* bilayer of MoSiGeN4 (N-Ge-N-Mo-N-Si-N from the bottom) on MoSiGeN4 (N-Si-N-Mo-N-Ge-N from the bottom) sliding from AbBcBbA BcCaCcB to AbBcBbA CaAbAaC stacking, stacking listed bottom to top, anions in uppercase: optB86b-vdW (remark: the same calculation in r2SCAN+rVV10 missed its lab check) Frenkel–Kontorova soliton width for a shear wall 6.79 nm